DFT results

According to DFT-PBEsol, WMoC in P-3m1 has a V/N of 12.3 A^3/atom.

According to DFT-r2SCAN, IrPdCuGa in F-43m has a density of electronic states g(E) within roughly 0.4 eV on either side of the Fermi level of 0.397 states/eV per atom.

According to WC, a neutral In-on-Ni antisite in InNiSn in F-43m (24-atom cell) has a density of electronic states g(E) within roughly 0.4 eV on either side of the Fermi level of 0.364 states/eV per atom.

At the DFT (LDA) level, the SrNiGe2(11-20) surface in R-3m (slab thickness = 6.0 Å) shows a workfunction of 3.25 eV.

At the DFT-r2SCAN level, Pb replacing In in CeAg2In in Fm-3m (1 of 8 replaced) (remark: doubtful: it includes the strain energy of another functional's geometry) shows a substitutional energy of 0.97 eV.

At the PET-OMat-S+D3(BJ) (machine-learned potential) level, the CrBr2(001) surface in P42/mnm (slab thickness = 3.7 Å) shows an E_surf of 0.35 J/m².

According to revPBE0, Mn substituting for Ni in MgNiO2 in Pmmm (1 in 8) has a calculated largest gap near E_F of 4.363 eV, a calculated gap between the highest occupied and lowest unoccupied levels of 4.363 eV, a net spin magnetisation per cell of 3 μB and a largest local magnetic moment (spin contribution) of 4.357 μB.

At the DFT-r2SCAN level, VHf2Se6 in P-31m shows a magnetic moment per atom of 0.13 μ_B/atom.

According to DFT-r2SCAN, a neutral Cd vacancy (site 4 of 4) in Cd4S3Se in Pm (pure-element reservoirs, 32-atom supercell) has a defect formation energy of 4.45 eV.

According to DFT-PBEsol, the (001) surface of YS2 in P21/c (3.9 Å film) has an average nearest-neighbor distance of 2.444 angstrom, a film thickness measured between the outermost atomic centers of 2.993 angstrom and a shortest interatomic distance of 2.135 angstrom.

At the DFT-PBEsol level, Ir4ZnSn7 in Fd-3m (distant dopant pair) (remark: doubtful) shows a density of electronic states g(E) within roughly 0.4 eV on either side of the Fermi level of 0.529 states/eV per atom and a pair association energy (negative favors association) of 0.052 eV.

According to HISS, Ru2CoAl2 in I4/mmm has a density of electronic states g(E) within roughly 0.2 eV on either side of the Fermi level of 0.260 states/eV per atom, a spin polarisation in the vicinity of the Fermi level of 13.26 % and a largest local magnetic moment (spin contribution) of 2.448 μB.

According to DFT-r2SCAN, Mn replacing Co (next to 2 Si and 6 V) in VCoSi in R-3m (with 25% manganese) has a length of lattice vector a of 3.720 angstrom, a lattice parameter c of 20.00 angstrom, an average distance from the impurity site to the 8 nearest atoms of 2.378 angstrom and a lattice volume change on a per-atom basis of 0.080 %.

According to LDA+U, FrCsMn2Br6 in P-6m2 (remark: not the ground state; doubtful) has a hole effective mass (harmonic mean over directions) of 0.828 m_e.

According to DFT-r2SCAN, the BaAg2(11-20) surface in P6/mmm (slab thickness = 14.4 Å) has an average nearest-neighbor distance of 3.018 angstrom, a film thickness measured between the outermost atomic centers of 12.06 angstrom and a shortest interatomic distance of 2.776 angstrom.

According to DFT-HSE06, PrAuAl in Pnma has a magnetic moment per atom of 0.78 μ_B/atom.

At the DFT-PBEsol level, BaMgBiH in P3m1 shows an effective mass of electrons of 0.26 m_e.

According to DFT-HSE06, the BaLa2Co(11-20) surface in R3m (slab thickness = 4.1 Å) (remark: doubtful) has a workfunction of 2.59 eV.

According to BEEF-vdW, Pd substituting for Co in ScZrRuCo in F-43m (1 in 8) has a density of electronic states g(E) within roughly 0.4 eV on either side of the Fermi level of 0.496 states/eV per atom, a spin polarisation in the vicinity of the Fermi level of 21.41 %, a net spin magnetisation per cell of 2.908 μB and a largest local magnetic moment (spin contribution) of 0.734 μB.

According to HSE12, Sc at a substitutional site in alpha-Ta (1 of 32 replaced) has a density of electronic states g(E) within roughly 0.4 eV on either side of the Fermi level of 1.001 states/eV per atom.

At the DFT-HSE06 level, the Mn2VS4(001) surface in C2/m (slab thickness = 10.4 Å) (remark: doubtful: it includes the strain energy of another functional's geometry) shows an E_surf of 1.01 J/m².

At the MS0 level, Rh6Al6SiGe2 in R-3 (remark: doubtful: it includes the strain energy of another functional's geometry) shows a mixing energy relative to Rh2Al2Si and Rh2Al2Ge in the P-3m1 structure of 0.229 meV per atom.

According to AK13, CuMoO4 in Cmcm has a largest local magnetic moment (spin contribution) of 0.674 μB.

At the DFT-PBEsol level, Na4MoN2SO in P1 shows a hole effective mass (harmonic mean over directions) of 4.331 m_e.